Computed values

Calculations on the iridium palladium silicide IrPdSi2 in Pmc2_1 with PBEsol yield a formation energy of -0.72 eV/atom.
Calculations on SbAlPAs in Cm with PBEsol yield a formation energy of -0.07 eV/atom.
Calculations on intermetallic Ta2AuAl in I4/mmm with LDA yield a formation energy of -0.28 eV/atom.
With SevenNet-0 (machine-learned potential), we obtain for Co2TiCu2 in R-3m a formation energy of 0.08 eV/atom.
Calculations on AlGa4NP4 in R3m with LDA (remark: doubtful: it includes the strain energy of another functional's geometry) yield a formation energy of -0.45 eV/atom.
With SG4, we obtain for the indium gallium antimonide In5Ga2Sb7 in R3m a formation energy of -0.01 eV/atom.
Calculations on the nickel magnesium arsenide Ni5MgAs in P4/mmm with LDA (remark: doubtful: it includes the strain energy of another functional's geometry) yield a formation energy of -0.17 eV/atom.
Calculations on the silver uranium fluoride Ag2UF8 in I4/mmm with LAK (remark: doubtful: it includes the strain energy of another functional's geometry) yield a formation energy of -2.84 eV/atom.
Calculations on Ga2B2NP3 in P3m1 with RPA@r2SCAN yield a formation energy of 0.13 eV/atom.
With PBEsol, we obtain for the rubidium lithium silver telluride RbLiAg2Te2 in P-3m1 a formation energy of -0.58 eV/atom.
With LDA, we obtain for Ag4InGaAl2S8 in Amm2 (remark: doubtful: it includes the strain energy of another functional's geometry) a formation energy of -0.64 eV/atom.
Calculations on intermetallic Ti5Co4Ag in P4/mmm with SevenNet-l3i5 (machine-learned potential) yield a formation energy of -0.40 eV/atom.